one H2 molecule on free-standing pristine monolayer 1H-WS2, in its physisorption well by r²SCAN+rVV10 -> centre-of-mass distance to the sheet's mid-plane 4.62 angstrom, acute angle between the molecule's axis and the sheet's normal 84 degrees, atoms-in-molecules (AIM) net charge of the molecule 0.00 e, d_min(H_mol–S_sheet) 3.38 angstrom, H-H internuclear distance in the molecule 0.743 angstrom, largest sheet-atom displacement 0.00 angstrom